Formula	Symmetry	System	Functional	Remark	net moment change per monovacancy (ΔM_vac) [μ_B]
barium metavanadate	Pmc2_1, No. 26	neutral v_{V}	r2SCAN meta-GGA	-	1
Hf26Ta4Mo2C19N13	P4/mmm	neutral N vacancy	r2SCAN meta-GGA	-	0.00
Rh53Gd25	R3, No. 146	neutral V_{Rh}	r2SCAN meta-GGA	-	0.85
Hf4ON	P2_1/c, No. 14	neutral V_{N}	r2SCAN meta-GGA	-	0.00
IrZr24O47	P1, No. 1	neutral V_{O}	DFT (PBEsol)	-	0.00
Ga2Ge2AsTe	P-3m1, No. 164	neutral V_{Ge}	r2SCAN+rVV10	-	0.00
TbSiSe3	R-3	neutral Tb vacancy	r2SCAN meta-GGA	4f moments left out	1
InSiAsO6	P-31c	neutral O vacancy	r2SCAN meta-GGA	-	0.00
PdPt3Sc4O14	Pmna	neutral O vacancy	r2SCAN meta-GGA	-	0.00
Ti2N	Fd-3m	neutral N vacancy	r2SCAN meta-GGA	-	0.00
Ca2TeSe	P6_3/mmc, No. 194	neutral V_{Se}	r2SCAN+rVV10	-	0.00
GeTe3	Pmm2, No. 25	neutral V_{Ge}	r2SCAN+rVV10	-	0.00
Pr3AlN	Pm-3m	neutral N vacancy	r2SCAN+rVV10	4f moments left out	0.00
SnHfS3	P2_1/m, No. 11	neutral V_{S}	HSE06+D3	-	0.00
α-aluminium oxide	R-3c, No. 167	neutral V_{O}	DFT (PBEsol)	-	0.00
GaInCuO4	P2_1/m, No. 11	neutral V_{Cu}	r2SCAN meta-GGA	-	1.71
double perovskite BiYSr2O6	-	neutral V_{O}	r2SCAN+rVV10	-	0.00
Cd5Te4S	R3m	neutral Cd vacancy	r2SCAN+rVV10	-	0.00
Mo6Ni3GaN2	P21	neutral N vacancy	r2SCAN meta-GGA	-	0.00
Ca10As2S7	C2/m, No. 12	neutral V_{S}	r2SCAN meta-GGA	-	0.00
Bi5As11O23	P1, No. 1	neutral V_{Bi}	r2SCAN meta-GGA	-	1
zircon-type LuVO4	I41/amd	neutral O vacancy	r2SCAN+rVV10	-	0.00
SnCa2Te3	I4/mmm, No. 139	neutral V_{Ca}	r2SCAN meta-GGA	-	0.00
Ti6Mg21O26	Fm-3m, No. 225	neutral V_{O}	r2SCAN meta-GGA	-	0.00